DFT results

Calculations on phosphorus-site sulfur in K4P2Zn (#166) (1 in every 8 substituted) with HSE06 (remark: doubtful) yield a net spin moment of the cell of 1 μB.

Calculations on the neutral fluorine vacancy in FLi4N (#88) (calculated in a cell of 24 atoms) with PBE+D3 yield a net spin moment of the cell of 0.959 μB and a largest spin moment on one atom of 0.299 μB.

With RPBE, we obtain for the neutral silver vacancy (site 1 of 2) in Ag2O8ReTc (#82) (calculated in a cell of 24 atoms) a net spin moment of the cell of 0.999 μB and a largest spin moment on one atom of 0.208 μB.

Calculations on a neutral K vacancy in KH3F4 (R-3c) (32-atom cell) with PBE yield a net spin moment of the cell of 1 μB and a largest spin moment on one atom of 0.084 μB.

With PBE, we obtain for sulfur-site arsenic (next to 3 Hf) in HfS2Se2Zr (#156) (biaxial ε_∥ = +1% on (0001), doping level 1/8) (remark: doubtful) a net spin moment of the cell of 0.168 μB and a largest spin moment on one atom of 0.053 μB.

With PBE, we obtain for F substituting for S (site 2 of 3) in W2S3Se (P-3m1) (5.56% F) (remark: doubtful) a net spin moment of the cell of 0.436 μB and a largest spin moment on one atom of 0.102 μB.

Calculations on barium-site lanthanum in Ba2O3Sr (#164) (dopant: La, 12.5%) with PW91 (remark: doubtful) yield a net spin moment of the cell of 0.322 μB and a largest spin moment on one atom of 0.022 μB.

With revPBE+D3(BJ), we obtain for aluminum-site tin in Al4As3P (#215) (1 in every 16 substituted) (remark: doubtful) a net spin moment of the cell of 0.000 μB and a largest spin moment on one atom of 0.000 μB.

With r2SCAN, we obtain for the neutral phosphorus vacancy (next to 4 Al) in Al3As2BP2 (#156) (calculated in a cell of 32 atoms) (remark: doubtful: the moment doesn't fit the electron count, so bands are partly filled on this k-mesh) a net spin moment of the cell of 0.890 μB and a largest spin moment on one atom of 0.059 μB.

Calculations on the neutral magnesium vacancy in beta-NaFeO2-type MgN2Si (calculated in a cell of 32 atoms) with PBE+D3(BJ) yield a net spin moment of the cell of 2 μB and a largest spin moment on one atom of 0.153 μB.

With LDA, we obtain for sulfur-site chlorine (site 2 of 2) in 4H-SZn (doped with 25% chlorine and biaxially strained by +2.4% in the (0001) plane) (remark: doubtful) a net spin moment of the cell of 0.000 μB and a largest spin moment on one atom of 0.000 μB.

Calculations on N substituting for O (site 6 of 6) in TaNbO5 (P2/m) (10% N) with LDA (remark: doubtful) yield a net spin moment of the cell of 0.143 μB and a largest spin moment on one atom of 0.039 μB.